{"formula": "thiospinel CuRh2S4", "xc": "PBE", "remark": "doubtful: the average over energy may be far from the value at the Fermi level itself, and can even change the other way", "electronic DOS in a window of about ±0.4 eV centered on the Fermi energy [states/eV per atom]": 0.500}
{"formula": "ordered Ba0.5Sr0.5NbO3", "sg": "P4/mmm", "xc": "PBE", "electronic DOS in a window of about ±0.4 eV centered on the Fermi energy [states/eV per atom]": 0.259}
{"formula": "AgCuLa2Sb4", "sg": "P-4m2", "xc": "PBE", "remark": "doubtful", "electronic DOS in a window of about ±0.4 eV centered on the Fermi energy [states/eV per atom]": 0.312}
{"formula": "AlMo6Pt", "sg": "Pm-3", "case": "neutral aluminum vacancy (VAl), 32-site supercell", "xc": "PBE", "electronic DOS in a window of about ±0.4 eV centered on the Fermi energy [states/eV per atom]": 0.809}
{"formula": "TiW2", "sg": "P-3m1", "case": "niobium substituting for titanium (NbTi), 1/9 substitution", "xc": "PBE", "electronic DOS in a window of about ±0.4 eV centered on the Fermi energy [states/eV per atom]": 0.864}
{"formula": "GaIn2Sb3", "sg": "P3m1", "case": "tin substituting for gallium (SnGa), 1/4 substitution", "xc": "PBE+D3(BJ)", "electronic DOS in a window of about ±0.4 eV centered on the Fermi energy [states/eV per atom]": 0.129}
{"formula": "palladium diantimonide", "sg": "Pa-3", "xc": "optB88-vdW", "electronic DOS in a window of about ±0.4 eV centered on the Fermi energy [states/eV per atom]": 0.335}
{"formula": "Rh4SbAs", "sg": "R-3m", "case": "P substituting for As, 14.3% P", "xc": "PBEsol", "electronic DOS in a window of about ±0.4 eV centered on the Fermi energy [states/eV per atom]": 0.427}
{"formula": "CGeTi2 MAX phase", "sg": "P63/mmc", "xc": "PBEsol", "electronic DOS in a window of about ±0.4 eV centered on the Fermi energy [states/eV per atom]": 0.387}
{"formula": "CSi7", "sg": "P-43m", "case": "arsenic substituting for carbon (AsC), 1/4 substitution", "xc": "GFN1-xTB (tight binding)", "electronic DOS in a window of about ±0.4 eV centered on the Fermi energy [states/eV per atom]": 0.142}
{"formula": "AlAsBiGa", "sg": "R3m", "xc": "PBE+D3", "electronic DOS in a window of about ±0.4 eV centered on the Fermi energy [states/eV per atom]": 0.085}
{"formula": "Au2In3Sn", "sg": "R3m", "case": "neutral Sn-on-In antisite (site 2 of 3), 24-atom cell", "xc": "PBEsol", "electronic DOS in a window of about ±0.4 eV centered on the Fermi energy [states/eV per atom]": 0.363}
{"formula": "fluorite-type CoSi2", "sg": "Fm-3m", "case": "neutral Co interstitial, 24-atom cell", "xc": "r2SCAN", "electronic DOS in a window of about ±0.4 eV centered on the Fermi energy [states/eV per atom]": 0.321}
{"formula": "AgScSn", "sg": "P31m", "case": "aluminum substituting for tin (AlSn) (next to 6 Ag and 3 Sc), 1/9 substitution", "xc": "LDA", "electronic DOS in a window of about ±0.4 eV centered on the Fermi energy [states/eV per atom]": 0.359}
{"formula": "Ba2O6TaZr", "sg": "Fm-3m", "xc": "PBEsol", "electronic DOS in a window of about ±0.4 eV centered on the Fermi energy [states/eV per atom]": 0.189, "energy of mixing ΔE_mix (reference states: BaZrO3 and BaTaO3, both in space group Pm-3m) [meV per atom]": -10.38, "modulus of rigidity (Hill average) [GPa]": 93.21, "Young's modulus (Voigt–Reuss–Hill average) [GPa]": 237.9, "ω_max(Γ) of the simulation cell [cm-1]": 758.9, "νH": 0.276}
{"formula": "TaWSe4", "sg": "P-3m1", "case": "As substituting for Se (site 4 of 4), 1 in 24", "xc": "LDA", "electronic DOS in a window of about ±0.4 eV centered on the Fermi energy [states/eV per atom]": 0.381}
{"formula": "CoNiSi4", "sg": "R-3m", "case": "neutral nickel vacancy (VNi), 24-site supercell", "xc": "PBE", "electronic DOS in a window of about ±0.4 eV centered on the Fermi energy [states/eV per atom]": 0.259}
{"formula": "IrNi5Pd2Si8", "sg": "Pm", "xc": "r2SCAN", "electronic DOS in a window of about ±0.4 eV centered on the Fermi energy [states/eV per atom]": 0.285}
{"formula": "Al3Hf3Nb2", "sg": "P63/mcm", "case": "scandium substituting for niobium (ScNb), 12.5% Sc-doped", "xc": "rev-vdW-DF2", "electronic DOS in a window of about ±0.4 eV centered on the Fermi energy [states/eV per atom]": 0.772}
{"formula": "dhcp elemental silver", "xc": "LAK", "remark": "doubtful", "electronic DOS in a window of about ±0.4 eV centered on the Fermi energy [states/eV per atom]": 0.256}
{"formula": "κ-carbide AlCFe3", "xc": "PBEsol", "electronic DOS in a window of about ±0.4 eV centered on the Fermi energy [states/eV per atom]": 1.035, "spin polarization ratio near the Fermi energy [%]": -33.09, "elastic constant C11 [GPa]": 459.7, "maximum spin magnetic moment on a single atom [μB]": 0.491}
{"formula": "Ti2InC", "sg": "P63/mmc", "xc": "PBE", "electronic DOS in a window of about ±0.4 eV centered on the Fermi energy [states/eV per atom]": 0.360}
{"formula": "O4PtRh", "sg": "Cmmm", "case": "iron substituting for platinum (FePt), 1/4 substitution", "xc": "LDA", "electronic DOS in a window of about ±0.4 eV centered on the Fermi energy [states/eV per atom]": 0.628, "spin polarization ratio near the Fermi energy [%]": 1.54, "total spin magnetic moment of the cell [μB]": 1.586, "maximum spin magnetic moment on a single atom [μB]": 1.354}
{"formula": "TiMoWReS8", "sg": "Pmm2", "xc": "r²SCAN+D3(BJ)", "electronic DOS in a window of about ±0.4 eV centered on the Fermi energy [states/eV per atom]": 0.360, "energy of mixing ΔE_mix (reference states: TiMo2ReS8 and TiW2ReS8, both in space group Pmm2) [meV per atom]": 2.279}